Computed values

o-hafnium(IV) oxide (space group Pca21), (H_i + Ti_Hf) complex, ground-state configuration in each charge state by DD-r2SCAN (remark: the supercell may bias an open shell's anisotropy; not checked against measurements) => lowest principal value of the force dipole tensor at defect charge q = 0 (positive when it dilates the crystal) -3.4 eV, P2 (q = 0), elastic dipole tensor eigenvalue with P1 ≤ P2 ≤ P3 (positive for expansion) -0.2 eV, highest principal component of the elastic dipole tensor, P_max (charge state 0, positive for expansion of the host) 2.4 eV
amorphous InGaZnO4 cooled from the melt at 3 K/ps, Ga atom (bonded to 5 O; 3.47 Å from the defect) at an O vacancy holding one H (charge -1; as H on metal; the missing O was bonded to 1 In, 1 Ga and 2 Zn; nearest metals Zn at 1.3 Å, Ga at 1.9 Å, Zn at 1.9 Å, In at 2.6 Å and Ga at 3.2 Å) by DFT (r2SCAN) (remark: not checked against measurements; a learned potential made the glass; it may ionize in a larger cell; metals trap two of the electrons, and in HSE06 such forms are almost never as stable as charge +1; without the cell's charged background, about 0.2 eV higher per unit of positive charge; with the core hole its sign may differ) => initial-state ΔBE(Ga 1s) vs. the Ga mean in the defect-free film -0.30 eV, Ga 1s BE shift (initial state only, same atom, defective minus pristine) 0.09 eV